1. ordered Nb3In0.5Al0.5 (space group Pm-3, cubic): r2SCAN net magnetization 0.0 Bohr magnetons per atom
2. Y2IrGe (space group Amm2, orthorhombic): r2SCAN E_form -0.9 eV atom⁻¹